* GaAlNP(112̄0) surface (P3m1), 3.5 Å film: HSE06+D3(BJ) theoretical electronic band gap 3.55 eV
* CdS(010) surface (Pmmn), 12.7 Å film: DFT (r2SCAN) theoretical electronic band gap 1.95 eV [measured: bulk CdS (phase not stated): band gap = 2.42 eV (direct, bulk)]
* NbMoN2 (P-31m): hybrid DFT (HSE06) theoretical electronic band gap 0.00 eV
* In₃N₂P (Imm2): DFT (r2SCAN) theoretical electronic band gap 0.00 eV
* Cd₄SSe₂Te (Amm2): BLYP (remark: doubtful: the gap is so narrow that the bands may be crossed or inverted) theoretical electronic band gap 0.12 eV
* WNi₂, (110)-oriented film, about 11 Å thick ({111} on the underlying cubic axes), with Fe for the outermost Ni: DFT (PBEsol) theoretical electronic band gap 0.00 eV
* YAgSe2 (P-421m), (001) surface, 4.3 Å film: HSEsol theoretical electronic band gap 3.16 eV
* IrRh₂, (001)-oriented film, about 11 Å thick, with Cu for the outermost Ir: DFT (r2SCAN) theoretical electronic band gap 0.00 eV
* Ga₂ScAlO₆ (R3): hybrid DFT (HSE06) theoretical electronic band gap 5.58 eV
* LaRhAsF (P4/nmm), (101) surface, 10.9 Å film: DFT (LDA) theoretical electronic band gap 0.00 eV
* KGaH2 (Cmcm), (001) surface, 9.0 Å film: HISS theoretical electronic band gap 0.84 eV
* BaZnSe₂(101) surface (P4₂/m), 8.5 Å film: hybrid DFT (HSE06) theoretical electronic band gap 3.09 eV
* Ba₄PbAt₄ (C2/m): hybrid DFT (HSE06) theoretical electronic band gap 0.77 eV
* Ag4Sn (I4/m), (110) surface, 13.8 Å film: HISS theoretical electronic band gap 0.00 eV
* Y₂Ni₂Sn, (010)-oriented film, about 11 Å thick, with Pd for the outermost Ni: HISS theoretical electronic band gap 0.00 eV
* HfTa₂MoC₄(010) surface (C2/m), 6.3 Å film: WC theoretical electronic band gap 0.00 eV
* Ag₂HgSnS₂Se₂ (P1): hybrid DFT (HSE06) theoretical electronic band gap 0.68 eV
* Hf2Rh2Au (P4/mbm), (100) surface, 11.0 Å film: hybrid DFT (HSE06) theoretical electronic band gap 0.00 eV
* Pt₂PdGe₄(101̄1) surface (R3̄m), 10.2 Å film: hybrid DFT (HSE06) theoretical electronic band gap 0.00 eV
* Mg₄Pt₂PdAg(112̄0) surface (R3̄m), 6.7 Å film: DFT (PBEsol) theoretical electronic band gap 0.00 eV
* CoNi3Cu2, (0001) film, about 12 Å thick, with Pt for the outermost Ni: MS1 theoretical electronic band gap 0.00 eV
* W₂IrRh₅ (Amm2): hybrid DFT (HSE06) theoretical electronic band gap 0.00 eV
* ScAgAs₂, (101)-oriented film, about 11 Å thick (on the ordered crystal's own axes), with Li for the outermost Ag: hybrid DFT (HSE06) theoretical electronic band gap 0.00 eV
* Cs3TaO4 (I-42m), (100) surface, 15.3 Å film: hybrid DFT (HSE06) theoretical electronic band gap 3.89 eV
* PdTa₂S₄Se₂ (C2/m): MS1 theoretical electronic band gap 0.00 eV
* ScBiTe (P4/nmm): DFT (r2SCAN) theoretical electronic band gap 0.00 eV
* Mg4In4Sn (I4/mmm): v2-sregTM theoretical electronic band gap 0.00 eV
* LaCoN₃(010) surface (C2/m), 8.0 Å film: hybrid DFT (HSE06) theoretical electronic band gap 1.30 eV
* Ir₂Rh(001) surface (I4₁/amd), 5.7 Å film: hybrid DFT (HSE06) theoretical electronic band gap 0.00 eV
* Hf₄NbC₂N₃(010) surface (Cm), 6.8 Å film: hybrid DFT (HSE06) theoretical electronic band gap 0.00 eV
* LaAu2ZnAl2 (P-3m1), (11-20) surface, 6.6 Å film: hybrid DFT (HSE06) theoretical electronic band gap 0.00 eV
* Co₈Ni₃ (C2/m): DFT (PBEsol) theoretical electronic band gap 0.00 eV